Q: What does phonons at Γ and the response to a field (r²SCAN) give for half-Heusler TaRhSn?
A: The relative permittivity εr (static, AMSET input) is 26.7 and the ħω_po is 31 meV.

Task: estimate the phonons at Γ and the response to a field (r²SCAN) result for CdZn3S4 (Pmn21).
Answer: relative permittivity εr (static, AMSET input) 8.7 and ħω_po 40 meV

Q: What does phonons at Γ and the response to a field (r²SCAN+U) give for Ca4Cu2O7 (P21/c)?
A: The relative permittivity εr (static, AMSET input) is 17.3 and the ħω_po is 46 meV.

Q: What does phonons at Γ and the response to a field (r²SCAN+rVV10) give for MgBeSe2 (I-42d)?
A: The relative permittivity εr (static, AMSET input) is 7.5 and the ħω_po is 51 meV.

Task: estimate the phonons at Γ and the response to a field (r²SCAN) result for AgZn2InTe4 (I-42m).
Answer: relative permittivity εr (static, AMSET input) 11.4 and ħω_po 22 meV

Q: What does phonons at Γ and the response to a field (r²SCAN+rVV10) give for BiS2 (C2/m)?
A: The relative permittivity εr (static, AMSET input) is 53.7 and the ħω_po is 25 meV.

Q: What does phonons at Γ and the response to a field (r²SCAN+rVV10) give for Li2SrGeTe4 (I-42m)?
A: The relative permittivity εr (static, AMSET input) is 11.2 and the ħω_po is 20 meV.

Q: What does phonons at Γ and the response to a field (r²SCAN+rVV10) give for perovskite CaZrS3 (Pnma)?
A: The relative permittivity εr (static, AMSET input) is 42.2 and the ħω_po is 38 meV.

Task: estimate the phonons at Γ and the response to a field (r²SCAN) result for ScNbO2(SeO3)2 (P21/c).
Answer: relative permittivity εr (static, AMSET input) 9.0 and ħω_po 58 meV

Task: estimate the phonons at Γ and the response to a field (r²SCAN+rVV10) result for spinel MgSc2Te4.
Answer: relative permittivity εr (static, AMSET input) 15.3 and ħω_po 30 meV

Q: What does phonons at Γ and the response to a field (r²SCAN+rVV10) give for BiGeTe3 (P-31m)?
A: The relative permittivity εr (static, AMSET input) is 28.4 and the ħω_po is 14 meV.

Task: estimate the phonons at Γ and the response to a field (r²SCAN) result for BaBAsO5 (P3121).
Answer: relative permittivity εr (static, AMSET input) 8.6 and ħω_po 43 meV